Simulation summary

r2SCAN+rVV10 run on amorphous SiO2 of low density, one H2O molecule, at one cell's lowest site, centred 2.82 Å from the nearest atom of the undisturbed glass, closest contact H to O 2.32 Å, at rest (remark: the glass is a bond-switching model) finished: 7th highest harmonic vibrational wavenumber of the guest in the rigid glass = 130 1/cm, 8th highest harmonic vibrational wavenumber of the guest in the rigid glass = 110 1/cm, 9th highest harmonic vibrational wavenumber of the guest in the rigid glass = 90 1/cm
r2SCAN+rVV10 run on methylated silica glass (SiCOH) with three Si atoms per methyl group (simulation cell Si30C10O55H30), one CO2 molecule, most favorable site in one cell, center to nearest glass atom 3.04 Å before insertion, shortest contact after insertion 2.82 Å for O–H, no thermal motion (remark: the glass is a bond-switching model) finished: 7th highest harmonic vibrational wavenumber of the guest in the rigid glass = 50 1/cm, 8th highest harmonic vibrational wavenumber of the guest in the rigid glass = 40 1/cm
r2SCAN+rVV10 run on low-k organosilicate glass (SiCOH) with a 1:1 CH3:Si ratio (Si22C22O33H66 supercell), one CH4 molecule, at the TS, bottleneck of one cell, d(center–nearest atom) = 1.79 Å in the unperturbed host, guest–host d_min = 2.25 Å for H···O (remark: the glass is a bond-switching model; one of the path's saddles is unconfirmed, so the barrier may be too low; a lower path may be missing) finished: harmonic wavenumber ν̃ of the highest-frequency guest mode in a rigid glass matrix = 3190 1/cm, 2nd highest harmonic eigenfrequency of the guest with the glass immobilised = 3180 1/cm, 3rd highest harmonic frequency from the guest-only partial Hessian = 3160 1/cm, 4th highest harmonic vibrational wavenumber of the guest in the rigid glass = 3040 1/cm, 5th highest harmonic vibrational wavenumber of the guest in the rigid glass = 1550 1/cm, 6th highest harmonic vibrational wavenumber of the guest in the rigid glass = 1550 1/cm
r2SCAN+rVV10 run on amorphous phase of Si3N4, one Ne atom, at the transition state in the bottleneck of one simulation cell, within a ring of 6 Si and 6 N, centered 1.69 Å from the nearest atom of the unperturbed glass, shortest contact Ne···N 2.15 Å (remark: a learned potential made the glass; bonds of the glass change; the top is approximate, as no saddle converged) finished: harmonic wavenumber ν̃ of the highest-frequency guest mode in a rigid glass matrix = 450 1/cm, 2nd highest harmonic eigenfrequency of the guest with the glass immobilised = 360 1/cm
r2SCAN+rVV10 run on organosilicate glass (SiCOH) with two methyl groups to three Si (modelled as Si27C18O45H54), one NH3 molecule, at one cell's bottleneck, centred 2.18 Å from the nearest atom of the undisturbed glass, closest contact H to H 2.12 Å, at the transition state (remark: the glass is a bond-switching model) finished: harmonic wavenumber ν̃ of the highest-frequency guest mode in a rigid glass matrix = 3600 1/cm, 2nd highest harmonic eigenfrequency of the guest with the glass immobilised = 3570 1/cm, 3rd highest harmonic frequency from the guest-only partial Hessian = 3460 1/cm, 4th highest harmonic vibrational wavenumber of the guest in the rigid glass = 1650 1/cm, 5th highest harmonic vibrational wavenumber of the guest in the rigid glass = 1640 1/cm, 6th highest harmonic vibrational wavenumber of the guest in the rigid glass = 1040 1/cm
r2SCAN+rVV10 run on amorphous SiO_x (x = 1.5) in a supercell of composition Si44O66, one H2 molecule, most favorable site in one cell, center to nearest glass atom 2.98 Å before insertion, shortest contact after insertion 2.61 Å for H–O, no thermal motion (remark: the glass is a bond-switching model) finished: harmonic wavenumber ν̃ of the highest-frequency guest mode in a rigid glass matrix = 4340 1/cm, 2nd highest harmonic eigenfrequency of the guest with the glass immobilised = 250 1/cm, 3rd highest harmonic frequency from the guest-only partial Hessian = 220 1/cm, 4th highest harmonic vibrational wavenumber of the guest in the rigid glass = 180 1/cm, 5th highest harmonic vibrational wavenumber of the guest in the rigid glass = 140 1/cm
r2SCAN+rVV10 run on amorphous phase of ZrO2, one N2 molecule, most favorable site in one cell, center to nearest glass atom 2.01 Å before insertion, shortest contact after insertion 2.41 Å for N–Zr, no thermal motion (remark: a learned potential made the glass; for the intact gas, which may also react with the glass) finished: harmonic wavenumber ν̃ of the highest-frequency guest mode in a rigid glass matrix = 2440 1/cm, 2nd highest harmonic eigenfrequency of the guest with the glass immobilised = 370 1/cm, 3rd highest harmonic frequency from the guest-only partial Hessian = 340 1/cm, 4th highest harmonic vibrational wavenumber of the guest in the rigid glass = 300 1/cm, 5th highest harmonic vibrational wavenumber of the guest in the rigid glass = 220 1/cm, 6th highest harmonic vibrational wavenumber of the guest in the rigid glass = 210 1/cm
r2SCAN+rVV10 run on hydrogenated amorphous silicon carbon nitride (SiCN:H) with 39 at.% H (model composition Si36N22C28H54), one CO2 molecule, at the TS, bottleneck of one cell, d(center–nearest atom) = 2.18 Å in the unperturbed host, guest–host d_min = 2.37 Å for O···H (remark: the glass is a bond-switching model; for the intact gas, which may also react with the glass; the top is approximate, as no saddle converged) finished: harmonic wavenumber ν̃ of the highest-frequency guest mode in a rigid glass matrix = 2410 1/cm, 2nd highest harmonic eigenfrequency of the guest with the glass immobilised = 1350 1/cm, 3rd highest harmonic frequency from the guest-only partial Hessian = 630 1/cm, 4th highest harmonic vibrational wavenumber of the guest in the rigid glass = 630 1/cm, 5th highest harmonic vibrational wavenumber of the guest in the rigid glass = 170 1/cm, 6th highest harmonic vibrational wavenumber of the guest in the rigid glass = 100 1/cm
r2SCAN+rVV10 run on a-SiO2 with OH:Si = 1:6 (Si36O75H6 cell), one CO2 molecule, at one cell's bottleneck, in a ring of 10 Si and 10 O atoms, centred 1.91 Å from the nearest atom of the undisturbed glass, closest contact O to H 2.18 Å, at the transition state (remark: the glass is a bond-switching model) finished: 7th highest harmonic vibrational wavenumber of the guest in the rigid glass = 200 1/cm, 8th highest harmonic vibrational wavenumber of the guest in the rigid glass = 140 1/cm
r2SCAN+rVV10 run on hydrogenated amorphous silicon carbon nitride (SiCN:H) with 21 at.% H (model composition Si46N32C26H28), one NO molecule, most favorable site in one cell, center to nearest glass atom 2.41 Å before insertion, shortest contact after insertion 2.19 Å for N–H, no thermal motion (remark: the glass is a bond-switching model; the search can miss sites where the gas takes an electron or reacts; for the intact gas, which may also react with the glass) finished: harmonic wavenumber ν̃ of the highest-frequency guest mode in a rigid glass matrix = 1950 1/cm, 2nd highest harmonic eigenfrequency of the guest with the glass immobilised = 150 1/cm, 3rd highest harmonic frequency from the guest-only partial Hessian = 110 1/cm, 4th highest harmonic vibrational wavenumber of the guest in the rigid glass = 100 1/cm, 5th highest harmonic vibrational wavenumber of the guest in the rigid glass = 60 1/cm, 6th highest harmonic vibrational wavenumber of the guest in the rigid glass = 50 1/cm
r2SCAN+rVV10 run on amorphous phase of Si4O5N2, one CH4 molecule, saddle-point configuration at one model cell's migration bottleneck, inside a ring containing 6 Si, 1 N and 5 O, centre 2.07 Å from the nearest atom of the guest-free glass, minimum guest–host distance 1.82 Å (H–O) (remark: a learned potential made the glass) finished: harmonic wavenumber ν̃ of the highest-frequency guest mode in a rigid glass matrix = 3420 1/cm, 2nd highest harmonic eigenfrequency of the guest with the glass immobilised = 3290 1/cm, 3rd highest harmonic frequency from the guest-only partial Hessian = 3110 1/cm, 4th highest harmonic vibrational wavenumber of the guest in the rigid glass = 2950 1/cm, 5th highest harmonic vibrational wavenumber of the guest in the rigid glass = 1600 1/cm, 6th highest harmonic vibrational wavenumber of the guest in the rigid glass = 1510 1/cm
r2SCAN+rVV10 run on amorphous sp² network of BN, one Xe atom, most favorable site in one cell, center to nearest glass atom 2.82 Å before insertion, shortest contact after insertion 3.09 Å for Xe–N, no thermal motion (remark: the glass is a bond-switching model) finished: harmonic wavenumber ν̃ of the highest-frequency guest mode in a rigid glass matrix = 120 1/cm, 2nd highest harmonic eigenfrequency of the guest with the glass immobilised = 80 1/cm, 3rd highest harmonic frequency from the guest-only partial Hessian = 50 1/cm
r2SCAN+rVV10 run on SiOCN (amorphous, 11 at% H, model formula Si40O40N18C10H14), one HCl molecule, saddle-point configuration at one model cell's migration bottleneck, inside a ring containing 7 Si, 2 N and 5 O, centre 1.75 Å from the nearest atom of the guest-free glass, minimum guest–host distance 1.84 Å (H–O) (remark: the glass is a bond-switching model; for the intact gas, which may also react with the glass) finished: harmonic wavenumber ν̃ of the highest-frequency guest mode in a rigid glass matrix = 2590 1/cm, 2nd highest harmonic eigenfrequency of the guest with the glass immobilised = 680 1/cm, 3rd highest harmonic frequency from the guest-only partial Hessian = 520 1/cm, 4th highest harmonic vibrational wavenumber of the guest in the rigid glass = 310 1/cm, 5th highest harmonic vibrational wavenumber of the guest in the rigid glass = 210 1/cm
r2SCAN+rVV10 run on amorphous phase of Si2N2O, one He atom, most favorable site in one cell, center to nearest glass atom 3.08 Å before insertion, shortest contact after insertion 3.08 Å for He–O, no thermal motion (remark: a learned potential made the glass) finished: harmonic wavenumber ν̃ of the highest-frequency guest mode in a rigid glass matrix = 110 1/cm, 2nd highest harmonic eigenfrequency of the guest with the glass immobilised = 80 1/cm
r2SCAN+rVV10 run on hydrogenated amorphous carbon (a-C:H) with 36% H (modelled as C96H54), one triplet O2 molecule, at one cell's lowest site, centred 2.33 Å from the nearest atom of the undisturbed glass, closest contact O to H 2.41 Å, at rest (remark: the glass is a bond-switching model; the search can miss sites where the gas takes an electron or reacts) finished: harmonic wavenumber ν̃ of the highest-frequency guest mode in a rigid glass matrix = 1520 1/cm, 2nd highest harmonic eigenfrequency of the guest with the glass immobilised = 150 1/cm, 3rd highest harmonic frequency from the guest-only partial Hessian = 140 1/cm, 4th highest harmonic vibrational wavenumber of the guest in the rigid glass = 110 1/cm, 5th highest harmonic vibrational wavenumber of the guest in the rigid glass = 80 1/cm, 6th highest harmonic vibrational wavenumber of the guest in the rigid glass = 60 1/cm
r2SCAN+rVV10 run on amorphous phase of Nb2O5, one Ne atom, at the transition state in the bottleneck of one simulation cell, within a ring of 6 Nb and 6 O, centered 2.04 Å from the nearest atom of the unperturbed glass, shortest contact Ne···O 2.56 Å (remark: a learned potential made the glass; bonds of the glass change) finished: harmonic wavenumber ν̃ of the highest-frequency guest mode in a rigid glass matrix = 220 1/cm, 2nd highest harmonic eigenfrequency of the guest with the glass immobilised = 160 1/cm
r2SCAN+rVV10 run on amorphous silicon oxycarbide with 9% C and no H (modelled as Si42C10O64), one Kr atom, at one cell's bottleneck, in a ring of 9 Si and 9 O atoms, centred 2.46 Å from the nearest atom of the undisturbed glass, closest contact Kr to O 2.66 Å, at the transition state (remark: the glass is a bond-switching model) finished: harmonic wavenumber ν̃ of the highest-frequency guest mode in a rigid glass matrix = 160 1/cm, 2nd highest harmonic eigenfrequency of the guest with the glass immobilised = 120 1/cm
r2SCAN+rVV10 run on amorphous phase of TiO2, one Ar atom, at the TS, bottleneck of one cell, d(center–nearest atom) = 1.37 Å in the unperturbed host, guest–host d_min = 2.49 Å for Ar···O (remark: a learned potential made the glass; bonds of the glass change; what the saddle joins is unconfirmed; the barrier is only a lower bound for its path; a lower path may be missing; the top is approximate, as no saddle converged) finished: harmonic wavenumber ν̃ of the highest-frequency guest mode in a rigid glass matrix = 260 1/cm, 2nd highest harmonic eigenfrequency of the guest with the glass immobilised = 170 1/cm
r2SCAN+rVV10 run on phosphosilicate glass with one P to eight Si (modelled as Si32P4O74), one H2 molecule, at one cell's lowest site, centred 3.06 Å from the nearest atom of the undisturbed glass, closest contact H to O 2.70 Å, at rest (remark: the glass is a bond-switching model) finished: harmonic wavenumber ν̃ of the highest-frequency guest mode in a rigid glass matrix = 4350 1/cm, 2nd highest harmonic eigenfrequency of the guest with the glass immobilised = 280 1/cm, 3rd highest harmonic frequency from the guest-only partial Hessian = 270 1/cm, 4th highest harmonic vibrational wavenumber of the guest in the rigid glass = 230 1/cm, 5th highest harmonic vibrational wavenumber of the guest in the rigid glass = 160 1/cm, 6th highest harmonic vibrational wavenumber of the guest in the rigid glass = 120 1/cm
r2SCAN+rVV10 run on BPSG dielectric containing three boron and two phosphorus atoms per 14 silicon atoms (represented by Si28B6P4O75), one NH3 molecule, most favorable site in one cell, center to nearest glass atom 2.17 Å before insertion, shortest contact after insertion 1.67 Å for N–B, no thermal motion (remark: the glass is a bond-switching model) finished: harmonic wavenumber ν̃ of the highest-frequency guest mode in a rigid glass matrix = 3520 1/cm, 2nd highest harmonic eigenfrequency of the guest with the glass immobilised = 3500 1/cm, 3rd highest harmonic frequency from the guest-only partial Hessian = 3400 1/cm, 4th highest harmonic vibrational wavenumber of the guest in the rigid glass = 1620 1/cm, 5th highest harmonic vibrational wavenumber of the guest in the rigid glass = 1620 1/cm, 6th highest harmonic vibrational wavenumber of the guest in the rigid glass = 1330 1/cm
r2SCAN+rVV10 run on amorphous Si40C44H60 (SiC:H, [H] = 42 at.%), one HF molecule, solute at rest in its lowest-energy site in one amorphous cell, centred 2.23 Å from the nearest atom of the solute-free host, minimum solute–host separation r(H–H) = 1.45 Å (remark: the glass is a bond-switching model) finished: harmonic wavenumber ν̃ of the highest-frequency guest mode in a rigid glass matrix = 3470 1/cm, 2nd highest harmonic eigenfrequency of the guest with the glass immobilised = 620 1/cm, 3rd highest harmonic frequency from the guest-only partial Hessian = 570 1/cm, 4th highest harmonic vibrational wavenumber of the guest in the rigid glass = 170 1/cm, 5th highest harmonic vibrational wavenumber of the guest in the rigid glass = 90 1/cm, 6th highest harmonic vibrational wavenumber of the guest in the rigid glass = 70 1/cm
r2SCAN+rVV10 run on a-Si:H supercell of composition H12Si108 (hydrogen atomic fraction 10%), one H2O molecule, solute at rest in its lowest-energy site in one amorphous cell, centred 2.31 Å from the nearest atom of the solute-free host, minimum solute–host separation r(H–H) = 1.94 Å (remark: a learned potential made the glass; for the intact gas, which may also react with the glass) finished: harmonic wavenumber ν̃ of the highest-frequency guest mode in a rigid glass matrix = 3800 1/cm, 2nd highest harmonic eigenfrequency of the guest with the glass immobilised = 3700 1/cm, 3rd highest harmonic frequency from the guest-only partial Hessian = 1580 1/cm, 4th highest harmonic vibrational wavenumber of the guest in the rigid glass = 280 1/cm, 5th highest harmonic vibrational wavenumber of the guest in the rigid glass = 260 1/cm, 6th highest harmonic vibrational wavenumber of the guest in the rigid glass = 190 1/cm
r2SCAN+rVV10 run on a-SiN:H with 20 at.% H (Si44N62H26 model), one H2 molecule, solute at rest in its lowest-energy site in one amorphous cell, centred 2.2 Å from the nearest atom of the solute-free host, minimum solute–host separation r(H–H) = 2.15 Å (remark: the glass is a bond-switching model) finished: harmonic wavenumber ν̃ of the highest-frequency guest mode in a rigid glass matrix = 4320 1/cm, 2nd highest harmonic eigenfrequency of the guest with the glass immobilised = 470 1/cm, 3rd highest harmonic frequency from the guest-only partial Hessian = 410 1/cm, 4th highest harmonic vibrational wavenumber of the guest in the rigid glass = 340 1/cm, 5th highest harmonic vibrational wavenumber of the guest in the rigid glass = 320 1/cm, 6th highest harmonic vibrational wavenumber of the guest in the rigid glass = 210 1/cm
r2SCAN+rVV10 run on amorphous phase of HfSiO4, one Kr atom, most favorable site in one cell, center to nearest glass atom 2.77 Å before insertion, shortest contact after insertion 2.85 Å for Kr–O, no thermal motion (remark: a learned potential made the glass) finished: harmonic wavenumber ν̃ of the highest-frequency guest mode in a rigid glass matrix = 120 1/cm, 2nd highest harmonic eigenfrequency of the guest with the glass immobilised = 100 1/cm, 3rd highest harmonic frequency from the guest-only partial Hessian = 60 1/cm
r2SCAN+rVV10 run on amorphous TiSi2O6, one H2 molecule, at one cell's bottleneck, in a ring of 3 Ti, 4 Si and 7 O atoms, centred 2.05 Å from the nearest atom of the undisturbed glass, closest contact H to O 2.15 Å, at the transition state (remark: a learned potential made the glass) finished: harmonic wavenumber ν̃ of the highest-frequency guest mode in a rigid glass matrix = 4420 1/cm, 2nd highest harmonic eigenfrequency of the guest with the glass immobilised = 710 1/cm, 3rd highest harmonic frequency from the guest-only partial Hessian = 480 1/cm, 4th highest harmonic vibrational wavenumber of the guest in the rigid glass = 350 1/cm, 5th highest harmonic vibrational wavenumber of the guest in the rigid glass = 250 1/cm